DFT results

Crystal; Space group; Case; Method; Remark; Result
organosilicate glass (SiCOH) with CH2 as a quarter of its bridges (modelled as Si32C16O48H32); -; one He atom, at one cell's lowest site, centred 2.93 Å from the nearest atom of the undisturbed glass, closest contact He to H 2.93 Å, at rest; r²SCAN+rVV10; the glass is a bond-switching model; "Bader charge of He -0.01 e; largest displacement of an atom of the glass 0.01 Å; strain energy of the glass 0.00 eV"
amorphous sp²-BN; -; one He atom, at the transition state in the bottleneck of one simulation cell, within a ring of 9 B and 9 N, centered 2.19 Å from the nearest atom of the unperturbed glass, shortest contact He···N 2.30 Å; r²SCAN+rVV10; the glass is a bond-switching model; "Bader charge of He -0.03 e; largest displacement of an atom of the glass 0.13 Å; strain energy of the glass 0.06 eV"
ZnTe; F-43m; interstitial He at the coherent twin boundary on (111), a rotation twin, charge 0; r2SCAN; -; "Bader charge of He (on the lowest site in the fault) -0.06 e; distance from He to its nearest atom (on the lowest site in the fault) 2.774 Å; Bader charge of He (far from the fault) -0.06 e; distance from He to its nearest atom (far from the fault) 2.691 Å; relaxation volume (far from the fault) 4.5 Å³"
silicon oxycarbide (amorphous, 9 at% C, 0 at% H, model formula Si42C10O64); -; one He atom, static structure, most stable location in one simulation box, center-to-nearest-atom distance in undisturbed glass: 3.03 Å, shortest contact: He···O 3.03 Å; r²SCAN+rVV10; the glass is a bond-switching model; "Bader charge of He -0.01 e; largest displacement of an atom of the glass 0.02 Å; strain energy of the glass 0.00 eV"
amorphous AlN; -; one He atom, at one cell's bottleneck, in a ring of 4 Al and 4 N atoms, centred 1.69 Å from the nearest atom of the undisturbed glass, closest contact He to Al 1.82 Å, at the transition state; r²SCAN+rVV10; a learned potential made the glass; "Bader charge of He -0.10 e; largest displacement of an atom of the glass 0.16 Å; strain energy of the glass 0.26 eV"
a-Si3N4; -; one He atom, static structure, most stable location in one simulation box, center-to-nearest-atom distance in undisturbed glass: 2.61 Å, shortest contact: He···N 2.63 Å; r²SCAN+rVV10; a learned potential made the glass; "Bader charge of He -0.03 e; largest displacement of an atom of the glass 0.03 Å; strain energy of the glass 0.01 eV"
CdS; P63mc, hexagonal; helium interstitial at the I_2 intrinsic stacking fault on the (0001) plane, in the q = 0 charge state; r2SCAN; -; "Bader charge of He (on the lowest site in the fault) -0.05 e; distance from He to its nearest atom (on the lowest site in the fault) 2.609 Å; Bader charge of He (far from the fault) -0.05 e; distance from He to its nearest atom (far from the fault) 2.719 Å; relaxation volume (far from the fault) 2.9 Å³"
a-ZrO2; -; one He atom, static structure, most stable location in one simulation box, center-to-nearest-atom distance in undisturbed glass: 2.34 Å, shortest contact: He···O 2.43 Å; r²SCAN+rVV10; a learned potential made the glass; "Bader charge of He -0.03 e; largest displacement of an atom of the glass 0.13 Å; strain energy of the glass 0.03 eV"
amorphous Si2N2O; -; one He atom, at one cell's lowest site, centred 2.75 Å from the nearest atom of the undisturbed glass, closest contact He to O 2.76 Å, at rest; r²SCAN+rVV10; a learned potential made the glass; "Bader charge of He -0.02 e; largest displacement of an atom of the glass 0.02 Å; strain energy of the glass 0.00 eV"
low-density amorphous SiO2; -; one He atom, at the transition state in the bottleneck of one simulation cell, within a ring of 9 Si and 9 O, centered 2.86 Å from the nearest atom of the unperturbed glass, shortest contact He···O 2.88 Å; r²SCAN+rVV10; the glass is a bond-switching model; "Bader charge of He -0.01 e; largest displacement of an atom of the glass 0.01 Å; strain energy of the glass 0.00 eV"
CdTe; F-43m, cubic; interstitial helium at an intrinsic stacking fault on the (111) plane, in the q = 0 charge state; r2SCAN; -; "Bader charge of He (on the lowest site in the fault) -0.05 e; distance from He to its nearest atom (on the lowest site in the fault) 2.987 Å; Bader charge of He (far from the fault) -0.05 e; distance from He to its nearest atom (far from the fault) 2.888 Å; relaxation volume (far from the fault) 3.8 Å³"
amorphous ZrSiO4; -; one He atom, at one cell's bottleneck, in a ring of 2 Zr, 4 Si and 6 O atoms, centred 1.8 Å from the nearest atom of the undisturbed glass, closest contact He to O 2.10 Å, at the transition state; r²SCAN+rVV10; a learned potential made the glass; "Bader charge of He -0.04 e; largest displacement of an atom of the glass 0.39 Å; strain energy of the glass 0.23 eV"
amorphous SiCN:H dielectric whose H atomic fraction is 39% (represented by Si36N22C28H54); -; one He atom, static structure, most stable location in one simulation box, center-to-nearest-atom distance in undisturbed glass: 3.08 Å, shortest contact: He···H 3.09 Å; r²SCAN+rVV10; the glass is a bond-switching model; "Bader charge of He -0.01 e; largest displacement of an atom of the glass 0.01 Å; strain energy of the glass 0.00 eV"
GaSb; F-43m, cubic; interstitial helium at an intrinsic stacking fault on the (111) plane, in the q = 0 charge state; r2SCAN; -; "Bader charge of He (on the lowest site in the fault) -0.06 e; distance from He to its nearest atom (on the lowest site in the fault) 2.807 Å; Bader charge of He (far from the fault) -0.07 e; distance from He to its nearest atom (far from the fault) 2.696 Å; relaxation volume (far from the fault) 4.4 Å³"
AlP; F-43m; interstitial He at the intrinsic stacking fault on (111), charge 0; r²SCAN (VASP); -; "Bader charge of He (on the lowest site in the fault) -0.1 e; shortest He-Al distance (on the lowest site in the fault) 2.499 Å; Bader charge of He (far from the fault) -0.1 e; shortest He-Al distance (far from the fault) 2.414 Å; relaxation volume (far from the fault) 3.6 Å³"
Al; Fm-3m, cubic; (111) cleavage through a layer of interstitial He, He at the cleaved surface after relaxation, He areal density 3.63 nm⁻², i.e. 1 per 4 in-plane primitive cells, uncharged cell, interlayer spacing 2.30 Å at the cut; r2SCAN; the guest has left the surface; Bader charge of He 0.00 e
a-SiC:H (42 at.% H, Si40C44H60); -; one He atom, saddle point at one simulation cell's bottleneck, Si12C12 ring, centered 1.6 Å from the closest atom of the pristine glass, closest contact He···H = 1.82 Å; r²SCAN+rVV10; the glass is a bond-switching model; "Bader charge of He -0.04 e; largest displacement of an atom of the glass 0.25 Å; strain energy of the glass 0.12 eV"
InP; F-43m, cubic; interstitial helium at an intrinsic stacking fault on the (111) plane, in the q = 0 charge state; r²SCAN (VASP); -; "Bader charge of He (on the lowest site in the fault) -0.1 e; shortest He-In distance (on the lowest site in the fault) 2.751 Å; Bader charge of He (far from the fault) -0.1 e; shortest He-In distance (far from the fault) 2.627 Å; relaxation volume (far from the fault) 3.1 Å³"
Pt; Fm-3m, cubic; interstitial helium at an intrinsic stacking fault on the (111) plane; r2SCAN; -; "Bader charge of He (on the lowest site in the fault) -0.06 e; distance from He to its nearest atom (on the lowest site in the fault) 1.825 Å; Bader charge of He (far from the fault) -0.06 e; distance from He to its nearest atom (far from the fault) 1.824 Å; relaxation volume (far from the fault) 10.2 Å³"
a-Ga2O3; -; one He atom, static structure, most stable location in one simulation box, center-to-nearest-atom distance in undisturbed glass: 2.43 Å, shortest contact: He···O 2.50 Å; r²SCAN+rVV10; a learned potential made the glass; "Bader charge of He -0.02 e; largest displacement of an atom of the glass 0.07 Å; strain energy of the glass 0.02 eV"
C; Fd-3m, cubic; helium interstitial at a coherent twin boundary (CTB) lying on (111), in the q = 0 charge state; r2SCAN; -; "Bader charge of He (on the lowest site in the fault) -0.06 e; distance from He to its nearest atom (on the lowest site in the fault) 1.7 Å; Bader charge of He (far from the fault) -0.08 e; distance from He to its nearest atom (far from the fault) 1.6 Å; relaxation volume (far from the fault) 4.3 Å³"
Si; Fd-3m; interstitial He at the extrinsic stacking fault on (111), charge 0; r²SCAN (VASP); -; "Bader charge of He (on the lowest site in or beside the fault) -0.1 e; shortest He-Si distance (on the lowest site in or beside the fault) 2.552 Å; Bader charge of He (far from the fault) -0.1 e; shortest He-Si distance (far from the fault) 2.402 Å; relaxation volume (far from the fault) 4.2 Å³"
amorphous HfAl2O5; -; one He atom, at one cell's bottleneck, in a ring of 2 Al, 3 Hf and 5 O atoms, centred 1.63 Å from the nearest atom of the undisturbed glass, closest contact He to O 1.99 Å, at the transition state; r²SCAN+rVV10; a learned potential made the glass; "Bader charge of He -0.04 e; largest displacement of an atom of the glass 0.43 Å; strain energy of the glass 0.44 eV"
SiC; F-43m, cubic; helium interstitial at a coherent twin boundary (CTB) lying on (111), ortho-twin, in the 0 charge state; r2SCAN; -; "Bader charge of He (on the lowest site in the fault) -0.10 e; distance from He to its nearest atom (on the lowest site in the fault) 2.012 Å; Bader charge of He (far from the fault) -0.12 e; distance from He to its nearest atom (far from the fault) 1.945 Å; relaxation volume (far from the fault) 3.9 Å³"
amorphous SiO2 with one OH group to six Si (modelled as Si36O75H6); -; one He atom, at one cell's lowest site, centred 2.98 Å from the nearest atom of the undisturbed glass, closest contact He to O 2.98 Å, at rest; r²SCAN+rVV10; the glass is a bond-switching model; "Bader charge of He -0.01 e; largest displacement of an atom of the glass 0.01 Å; strain energy of the glass 0.00 eV"
Ir; Fm-3m, cubic; He_{i}, other low-energy He position, CN = 3 (Ir), 1.62 Å to the nearest regular Ir lattice site; r2SCAN; -; "Bader charge of He -0.09 e; Bader volume of He 2.8 Å³"
organosilicate glass (SiCOH) with two methyl groups to three Si (modelled as Si27C18O45H54); -; one He atom, at one cell's bottleneck, centred 1.88 Å from the nearest atom of the undisturbed glass, closest contact He to H 2.03 Å, at the transition state; r²SCAN+rVV10; the glass is a bond-switching model; "Bader charge of He -0.02 e; largest displacement of an atom of the glass 0.26 Å; strain energy of the glass 0.03 eV"
amorphous SiCN:H dielectric whose H atomic fraction is 21% (represented by Si46N32C26H28); -; one He atom, transition state at the bottleneck of one simulation cell, in a ring of 6 Si, 4 C and 2 N atoms, centered 1.35 Å from the nearest atom of the unperturbed glass, shortest contact He–H 1.80 Å; r²SCAN+rVV10; the glass is a bond-switching model; "Bader charge of He -0.05 e; largest displacement of an atom of the glass 0.48 Å; strain energy of the glass 0.29 eV"
NiSi; Pnma, orthorhombic; He bound to the Ni vacancy, He adjacent to 6 Si and 4 Ni; r2SCAN; -; "Bader charge of He -0.13 e; Bader volume of He 4.7 Å³"
amorphous SiOCN containing 11 atomic percent hydrogen (modeled as Si40O40N18C10H14); -; one He atom, static structure, most stable location in one simulation box, center-to-nearest-atom distance in undisturbed glass: 2.88 Å, shortest contact: He···H 2.87 Å; r²SCAN+rVV10; the glass is a bond-switching model; "Bader charge of He -0.01 e; largest displacement of an atom of the glass 0.04 Å; strain energy of the glass 0.00 eV"
TiN; Fm-3m, cubic; He interstitial migration, highest-energy TS for 3D migration, He coordination: 2 Ti + 2 N; r2SCAN; -; "Bader charge of He -0.09 e; Bader volume of He 3.3 Å³"
hydrogenated amorphous carbon with 36 atomic percent hydrogen (simulated as C96H54); -; one He atom, static structure, most stable location in one simulation box, center-to-nearest-atom distance in undisturbed glass: 2.92 Å, shortest contact: He···H 2.92 Å; r²SCAN+rVV10; the glass is a bond-switching model; "Bader charge of He -0.01 e; largest displacement of an atom of the glass 0.01 Å; strain energy of the glass 0.00 eV"